Formula & Space group & Case & Functional & Density of states within about 0.4 eV of the Fermi energy [states/eV per atom] \\
\hline
La1 Mg1 Zn1 & P31m & nickel replacing zinc (next to 6 La and 3 Mg), site fraction 1/9 & HSE & 0.710 \\
Se3 Y4 Zn1 & I4/mmm & neutral vacant yttrium site (next to 5 Se and 1 Zn), 32-atom simulation cell & r²SCAN & 0.488 \\
CaCu2Zn9 & P6/mmm & neutral Zn vacancy (8-fold site), 36-atom cell & HSE12s & 0.247 \\
Pt2 Sn2 Zn3 & P6_3/mmc & arsenic replacing tin, site fraction 1/12 & r2SCAN+rVV10 & 0.255 \\